GaAs (F-43m) with Se on 6.25% of the As sites (1.4×10²¹ cm⁻³) (periodic array of neutral dopants, at the undoped r2SCAN lattice, no spin-orbit coupling) was studied in r2SCAN (remark: the same calculation in HSE06 missed its lab check), where its rise of the absorption edge (undoped host with as many electrons in rigid bands) equals 0.962 eV, its optical effective mass (undoped host with as many electrons in rigid bands) equals 0.234 m_e and its unscreened plasma energy (undoped host with as many electrons in rigid bands) equals 2.84 eV. Bis(ethylcyclopentadienyl)ruthenium adsorbed on a full inhibitor layer of ethanol (bound by EtOH + OH* → C2H5O* + H2O; 4.7 per nm²) on amorphous Ta2O5 surface with an OH density of 4.7 nm⁻² (1.27 nm² cell) was studied in transition-state theory on r2SCAN+rVV10 (remark: not checked against measurements; one patch of a glass that a learned potential made; the slab has a lower form; with estimated vibrations), where its log10 of the rate constant of molecular desorption in s⁻¹ (150 °C) equals 12.0. Within LDA, monoclinic (P21/c) HfO2 with La on 6.25% and Gd on 6.25% of cation sites and compensating vacancies on 3.12% of O sites (stress-free, one quasi-random Hf28La2Gd2O62 cell) (remark: not checked against measurements) is found to have a mean optical permittivity of 4.93. Within LAK on r2SCAN geometries, an O atom (bonded to 1 In, 1 Ga and 2 Zn; 3.23 Å from the defect) at an O vacancy (charge +2; the missing O was bonded to 1 In, 1 Ga and 2 Zn; nearest metals Zn at 2.4 Å, Zn at 2.4 Å, Ga at 2.6 Å, Zn at 3.3 Å and Ga at 3.4 Å) in amorphous In-Ga-Zn-O (In:Ga:Zn = 1:1:2) (remark: such values missed their lab check; a learned potential made the glass; includes a lasting rearrangement of the glass) is found to have a quadrupole coupling C_Q of ¹⁷O of 2.82 MHz. Within PBE0-D3(BJ)//ωB97X-D3(BJ), the gas-phase dissociative electron attachment e⁻ + BCl(NMe2) → BCl⁻ + NMe2 (remark: not checked against measurements) is found to have a thermochemical threshold energy at 0 K of 3.77 eV. Within HSE06, a F_As center in cubic GaAs (charge +1, spin 1/2, about Cs symmetry, nucleus: Ga with 3 As at 2.40 to 2.42 Å, 4.21 Å from the atom with the most spin) (remark: this charge is never the stable one) is found to have a net spin on the atom (in its Voronoi cell) of 0.074 electrons, a net s spin on the atom (in its PAW sphere) of 0.003 electrons, a net p spin on the atom (in its PAW sphere) of 0.037 electrons and a net d spin on the atom (in its PAW sphere) of 0.001 electrons. A S_Si center in FeSi-type RuSi was studied in HSE06 (remark: an unsure finite-size correction; spin-orbit coupling matters here, and is left out; a less sure level; this method missed its lab check), where its transition level above valence band (+2/+1) equals 0.39 eV and its transition level below conduction band (+2/+1) equals 0.36 eV. Within ωB97X-D3(BJ), gaseous ScH(MeCp)2 is found to have a dipole moment of 2.06 D. Within PBE0-D3(BJ), the gas-phase reaction Si(OtBu)4 + HF → SiF(OtBu)3 + tBuOH is found to have a magnitude of the transition state's imaginary frequency of 344 cm-1, a F-H distance in the transition state (breaking bond) of 1.313 Å, a Si-O distance in the transition state (breaking bond) of 1.780 Å, a O-H distance in the transition state (forming bond) of 1.060 Å and a Si-F distance in the transition state (forming bond) of 2.082 Å. rutile-phase TiO2 doped substitutionally with 2 Sc in place of Ti and interstitially with 2 Li per 8 formula units (lowest arrangement found, stress-free, space group C2, the ideal rutile cell's axes a ≤ b, single domain at 0 K and fixed strain) was studied in PBEsol (remark: the same calculation in r2SCAN+rVV10 missed its lab check; the cell is polar, so this may be a frozen ferroelectric's response; undoped rutile TiO2 comes out much too soft), where its permittivity between fields of ±1 MV/cm (along c) equals 85.9, its polarization induced by 1 MV/cm (along c, in the stiffer sense) equals 6.41 μC/cm², its energy density stored at 1 MV/cm (along c, in the stiffer sense) equals 3.10 J/cm³, its polarization induced by 1 MV/cm (along c, in the softer sense) equals 8.64 μC/cm² and its energy density stored at 1 MV/cm (along c, in the softer sense) equals 4.61 J/cm³. The initial uptake of (benzene)(1,3-cyclohexadiene)ruthenium after the inhibitor acetic acid (100 Pa; a full layer wherever it stays) on clean Ru(0001) surface versus an a-SiO2 surface with 4.1 OH groups per nm² (precursor at 10 Pa) was studied in transition-state theory on rev-vdW-DF2//r2SCAN+rVV10 (no better than guessing on published processes) (remark: this method missed its lab check on sticking probabilities; first steps on ideal surfaces, not a film's selectivity; one patch of a glass that a learned potential made; the slab has a lower form; this approach missed its lab check on selectivity; uptake on Ru(0001) is rough; uptake on SiO2 may be too low), where its log10 of the uptake rate on Ru(0001) over that on SiO2 (150 °C) equals -8.2. the reaction SiHF(g) → SiF(g) + H(g) was studied in B2GP-PLYP-D3(BJ)//ωB97X-D3(BJ) (remark: not checked against measurements), where its bond dissociation energy at 0 K equals 3.05 eV.